Simulation summary

Calculations on one impact of a neutral 25 eV Xe atom on amorphous SiO2 bearing F, in a rearranged configuration (normal incidence, impact parameters 0.56 Å to F (1.4 Å deep) and 0.92 Å to Si (2.3 Å deep), slab at 0 K, depth measured from the topmost host atom, positive inward) with r²SCAN molecular dynamics (remark: the slab is thin for this impact; one trajectory, not a mean; a learned potential made the glass) yield a projectile depth after 1.3 fs of -2.17 Å, a projectile depth after 11.6 fs of -1.54 Å, a projectile depth after 22.4 fs of -0.89 Å, a projectile depth after 33.9 fs of -0.25 Å, a projectile depth after 47.1 fs of 0.36 Å and a projectile depth after 63.3 fs of 0.98 Å.